First-principles data

At the r2SCAN+rVV10 level, GaAsS4 [P21/c] shows an electron effective mass of 1.10 m₀. At the r2SCAN+U level, KNiIrF$_{6}$ [Imma, no. 74] shows an electron effective mass of 3.40 m₀. At the DFT-r2SCAN level, GdY$_{2}$N$_{3}$ [P-3m1, no. 164] shows an electron effective mass of 0.17 m₀. At the r2SCAN+U level, CoNb$_{2}$(P$_{2}$O$_{7}$)$_{3}$ [P2$_{1}$/c, no. 14] shows an electron effective mass of 7.30 m₀. At the r2SCAN+rVV10 level, SiS2 [P21/c] shows an electron effective mass of 0.72 m₀. According to DFT-r2SCAN, KTb(CO$_{3}$)$_{2}$ [C2/c, no. 15] has an electron effective mass of 1.30 m₀. According to r2SCAN+rVV10, CsPaOS2 [P21/m] has an electron effective mass of 32.00 m₀. According to r2SCAN+rVV10, C$_{8}$H$_{14}$CdCl$_{2}$N$_{6}$O$_{2}$ [P-1, no. 2] has an electron effective mass of 4.60 m₀.